Simulation summary

PBEsol (partly with r2SCAN force constants) + T-matrix and Boltzmann transport run on 3C-carborundum [F-43m, cubic], Er replacing C, charge state +3, off-site Er (interstitial–vacancy-like), free-carrier scattering neglected, defect concentration 1×10²⁰ cm⁻³ (remark: the same calculation in r2SCAN missed its lab check on dopants that give free carriers; the defect's scattering is probably a little low; may not be converged in the phonon mesh; from a small supercell, whose images affect the defect strongly) finished: κL reduction at room temperature = 78 %, excess thermal resistivity at room temperature = 7.2 m K/kW
PBEsol (partly with r2SCAN force constants) + T-matrix and Boltzmann transport run on monoclinic hafnium dioxide, P replacing O, 3-fold O site, q = +5, relaxed to an off-site P_i–V_O-like geometry, no phonon–carrier scattering, defect density 1e20 cm⁻³, isotropic average (remark: the same calculation in r2SCAN missed its lab check on dopants that give free carriers; the defect's scattering is probably a little low; the host's anharmonic force constants fit less well than usual) finished: κL reduction at room temperature = 34 %, excess thermal resistivity at room temperature = 39 m K/kW
HSE06 (partly with r2SCAN force constants) + T-matrix and Boltzmann transport run on monoclinic gallia, Hf replacing Ga, octahedrally coordinated Ga site, q = +1, defect density 1e20 cm⁻³, without phonon-carrier scattering, orientation-averaged (remark: the same calculation in r2SCAN missed its lab check on dopants that give free carriers; the defect's scattering is probably a little low; probably a little high, from the phonon mesh) finished: κL reduction at room temperature = 19 %, excess thermal resistivity at room temperature = 14 m K/kW
r2SCAN + T-matrix and Boltzmann transport run on AlAs (aluminium arsenide), Sb replacing Al, q = +2, defect density 1×10²⁰ cm⁻³, without phonon-carrier scattering (remark: this method missed its lab check on dopants that give free carriers; the defect's scattering is probably a little low) finished: κL reduction at room temperature = 65 %, excess thermal resistivity at room temperature = 18 m K/kW
HSE06 (partly with r2SCAN force constants) + T-matrix and Boltzmann transport run on GaAs (gallium(III) arsenide), S replacing As, q = +1, defect density 1×10²⁰ cm⁻³, without phonon-carrier scattering (remark: the same calculation in r2SCAN missed its lab check on dopants that give free carriers; the defect's scattering is probably a little low) finished: κL reduction at room temperature = 15 %, excess thermal resistivity at room temperature = 3.9 m K/kW
PBEsol (partly with r2SCAN force constants) + T-matrix and Boltzmann transport run on α-Al2O3 [R-3c], interstitial Mg, charge +2, no free-carrier scattering, 1e20 defects/cm³, averaged over directions (remark: the same calculation in r2SCAN missed its lab check on dopants that give free carriers; the defect's scattering is probably a little low) finished: κL reduction at room temperature = 18 %, excess thermal resistivity at room temperature = 6.0 m K/kW
HSE06 (partly with r2SCAN force constants) + T-matrix and Boltzmann transport run on GaN (gallium(III) nitride), O replacing N, q = +1, defect density 1×10²⁰ cm⁻³, without phonon-carrier scattering, orientational average (remark: the same calculation in r2SCAN missed its lab check on dopants that give free carriers; the defect's scattering is probably a little low) finished: κL reduction at room temperature = 19 %, excess thermal resistivity at room temperature = 0.96 m K/kW
r2SCAN + T-matrix and Boltzmann transport run on InP (indium(III) phosphide), Sn replacing In, q = +1, defect density 1×10²⁰ cm⁻³, without phonon-carrier scattering (remark: this method missed its lab check on dopants that give free carriers; the defect's scattering is probably a little low) finished: κL reduction at room temperature = 18 %, excess thermal resistivity at room temperature = 3.4 m K/kW
r2SCAN + T-matrix and Boltzmann transport run on AlN (aluminium nitride), Sr replacing Al, q = -1, defect density 1×10²⁰ cm⁻³, without phonon-carrier scattering, orientational average (remark: this method missed its lab check on dopants that give free carriers; the defect's scattering is probably a little low) finished: κL reduction at room temperature = 67 %, excess thermal resistivity at room temperature = 5.8 m K/kW
PBEsol (partly with r2SCAN force constants) + T-matrix and Boltzmann transport run on C [Fd-3m], interstitial Mg, neutral, 1e20 defects/cm³ (remark: the same calculation in r2SCAN missed its lab check; from a small supercell, whose images affect the defect strongly) finished: κL reduction at room temperature = 80 %, excess thermal resistivity at room temperature = 1.7 m K/kW
HSE06 (partly with r2SCAN force constants) + T-matrix and Boltzmann transport run on MgO (magnesia), Au replacing Mg, defect charge +1, spin moment 2 μB, concentration 1·10²⁰ cm⁻³, neglecting scattering by free electrons and holes (remark: the same calculation in r2SCAN missed its lab check on dopants that give free carriers; the defect's scattering is probably a little low; leaves out scattering by the defect's spin or reorientation) finished: κL reduction at room temperature = 32 %, excess thermal resistivity at room temperature = 8.4 m K/kW
PBEsol (partly with r2SCAN force constants) + T-matrix and Boltzmann transport run on BN [F-43m], interstitial Cu, charge -1, no free-carrier scattering, 1e20 defects/cm³ (remark: the same calculation in r2SCAN missed its lab check on dopants that give free carriers; the defect's scattering is probably a little low; from a small supercell, whose images affect the defect strongly) finished: κL reduction at room temperature = 71 %, excess thermal resistivity at room temperature = 2.9 m K/kW
PBEsol (partly with r2SCAN force constants) + T-matrix and Boltzmann transport run on zinc-blende boron monophosphide, As replacing B, defect conc. 1E20/cm³, charge 0 (remark: the same calculation in r2SCAN missed its lab check; rough, as its electronic state depends on the k-points) finished: κL reduction at room temperature = 72 %, excess thermal resistivity at room temperature = 5.2 m K/kW
r2SCAN + T-matrix and Boltzmann transport run on bixbyite indium sesquioxide [Ia-3, cubic], As interstitial defect, q = +3, defect density 1×10²⁰ cm⁻³, without phonon-carrier scattering (remark: this method missed its lab check on dopants that give free carriers; the defect's scattering is probably a little low; rough, as an atom is too loosely held to be harmonic) finished: κL reduction at room temperature = 62 %, excess thermal resistivity at room temperature = 120 m K/kW
HSE06 (partly with r2SCAN force constants) + T-matrix and Boltzmann transport run on ZnInGaO4 [R3m], As on In's site, ordered model, neutral, 1e20 defects/cm³, averaged over directions (remark: the same calculation in r2SCAN missed its lab check; the real, disordered material conducts heat much less well; probably a little high, from the phonon mesh) finished: κL reduction at room temperature = 16 %, excess thermal resistivity at room temperature = 7.6 m K/kW
PBEsol (partly with r2SCAN force constants) + T-matrix and Boltzmann transport run on AlSb [F-43m], interstitial Ni, neutral, 1e20 defects/cm³ (remark: the same calculation in r2SCAN missed its lab check) finished: κL reduction at room temperature = 44 %, excess thermal resistivity at room temperature = 19 m K/kW
PBEsol (partly with r2SCAN force constants) + T-matrix and Boltzmann transport run on zinc-blende GeSi, Pb replacing Si, ordered approximant, 1×10²⁶ neutral defects/m³ (remark: the same calculation in r2SCAN missed its lab check; the real, disordered material conducts heat much less well) finished: κL reduction at room temperature = 65 %, excess thermal resistivity at room temperature = 17 m K/kW
HSE06 (partly with r2SCAN force constants) + T-matrix and Boltzmann transport run on Si (elemental silicon), substitutional I impurity, q = +1, defect density 1×10²⁰ cm⁻³, without phonon-carrier scattering (remark: the same calculation in r2SCAN missed its lab check on dopants that give free carriers; rough, as its electronic state depends on the k-points) finished: κL reduction at room temperature = 67 %, excess thermal resistivity at room temperature = 12 m K/kW
r2SCAN + T-matrix and Boltzmann transport run on diamond-cubic Ge [Fd-3m], Pb on Ge's site, neutral, 1e20 defects/cm³ (remark: this method missed its lab check) finished: κL reduction at room temperature = 41 %, excess thermal resistivity at room temperature = 11 m K/kW
PBEsol (partly with r2SCAN force constants) + T-matrix and Boltzmann transport run on ZnO (zinc(II) oxide), In replacing Zn, q = +1, defect density 1×10²⁰ cm⁻³, without phonon-carrier scattering, orientational average (remark: the same calculation in r2SCAN missed its lab check on dopants that give free carriers; the defect's scattering is probably a little low) finished: κL reduction at room temperature = 23 %, excess thermal resistivity at room temperature = 6.3 m K/kW
PBEsol (partly with r2SCAN force constants) + T-matrix and Boltzmann transport run on wurtzite beryllia, F interstitial defect, q = -1, defect density 1×10²⁰ cm⁻³, without phonon-carrier scattering, orientational average (remark: the same calculation in r2SCAN missed its lab check on dopants that give free carriers; the defect's scattering is probably a little low) finished: κL reduction at room temperature = 59 %, excess thermal resistivity at room temperature = 4.0 m K/kW
HSE06 (partly with r2SCAN force constants) + T-matrix and Boltzmann transport run on β-Si3N4 [P63/m], H on N's site, 2c (on the threefold axis) N site, charge +2, no free-carrier scattering, 1e20 defects/cm³, averaged over directions (remark: the same calculation in r2SCAN missed its lab check on dopants that give free carriers; the defect's scattering is probably a little low; this method makes the pure crystal's conductivity far too high; a defect's relative effect may be much too large; rough, as a distortion around the defect is nearly unstable) finished: κL reduction at room temperature = 54 %